Crystal & Space group & Case & Functional & Remark & Result \\
\hline
Cu & No. 225 & interstitial N paired with V substituting for Cu, 108-site cell, d$_{pair}$ = 1.76 Å, 4 host neighbors in common, CN(N–Cu) = 5 & PBEsol on rescaled r²SCAN geometries & not checked against measurements & pair binding energy (positive when binding is favorable) 1.580 eV \\
one Sr atom on substrate-free monolayer 1H-MoTe$_2$ with an isolated O_Te point defect in the top Te sublayer & - & - & RPBE on r²SCAN+rVV10 geometries & the same calculation in r2SCAN+rVV10 missed its lab check & adsorption energy at the most stable site, relative to the isolated atom (positive = bound) 1.69 eV; transition-state energy for penetration relative to the free atom 1.13 eV; energy of the most strongly bound site measured from the adatom state on the pristine sheet -1.27 eV; relative energy of the pass-through transition state (zero: adatom on pristine sheet) 1.55 eV \\